Computed values

compound, functional, electronic mean free path ℓ at T = 300 K [nm]
thiospinel CuCo₂S₄, "phonons alone in PBEsol, at 300 K", 1.6